DFT results

Y5Ge3 in P63/mcm, Sn substituting for Ge, 1 in 12 by DFT (LDA) (remark: doubtful: it includes the strain energy of another functional's geometry) => substitution energy 0.30 eV
Ba2Zn2AsSbF2 in P4mm, Au-for-Zn substitution, 1 in 8 by r2SCAN+SOC => substitution energy 0.52 eV
TiSn3S7Se in R3m, Cl-for-S substitution (site 3 of 3), 1 in 14 by DFT-PBEsol => substitution energy -0.81 eV
WMoS2Te2 in P21/m, Sc-for-Mo substitution, 1 in 4 by SCAN (remark: doubtful: it includes the strain energy of another functional's geometry) => substitution energy -1.29 eV
MgAu2F8 in P21/c, Cl substituting for F (site 1 of 4), 1 in 32 by hybrid DFT (HSE06) (remark: doubtful: it relaxed to a cell whose proportions differ from the given one's by over 8%) => substitution energy 1.66 eV
Ba2Rh3PdSb4 in C222, Cd-for-Sb substitution (site 2 of 3), 1 in 12 by hybrid DFT (HSE06) => substitution energy 1.16 eV
Y2C3N6 in R-3c, In substituting for Y, 1 in 8 by DFT-PBEsol => substitution energy 4.91 eV
MgV2P2O10 in C2/m, Al-for-vanadium substitution, 1 in 6 by BEEF-vdW (remark: doubtful: it includes the strain energy of another functional's geometry) => substitution energy 0.43 eV